At the RPBE on r2SCAN geometries level, Co in solid solution in cubic ZrN (Fm3̄m) (rich limits set by the pure elements or spontaneous vacancies, ignoring other compounds) (remark: the same calculation in r2SCAN missed its lab check) shows an equilibrium E_a for Zr-vacancy-assisted diffusion from the ground-state site, Zr-rich of 5.84 eV, a Q (V_N mechanism, equilibrium, Zr-rich, from the most stable site) of 2.67 eV, a Q (V_Zr mechanism, equilibrium, N-rich, from the most stable site) of 2.41 eV and an equilibrium E_a for N-vacancy-assisted diffusion from the ground-state site, N-rich of 7.12 eV.
According to r²SCAN, dissolved Cu in ZrB2 (P6/mmm) (rich limits set by the pure elements or spontaneous vacancies, ignoring other compounds) (remark: this method missed its lab check; may not be converged with the cell's size; this route is in doubt) has an equilibrium E_a for Zr-vacancy-assisted diffusion from the ground-state site, Zr-rich of 13.62 eV and a Q (V_Zr mechanism, equilibrium, B-rich, from the most stable site) of 6.28 eV.